Simulation summary

Q: What does DFT-PBEsol give for LiScZr2 (Pmm2) (under 6 GPa)?
A: The DOS near EF (about ±0.2 eV) is 1.116 states/eV per atom and the average band velocity magnitude at EF is 2.549 10⁵ m/s.

Task: estimate the DFT-r2SCAN result for Li4NbO4 (I4/m).
Answer: DOS near EF (about ±0.2 eV) 0.030 states/eV per atom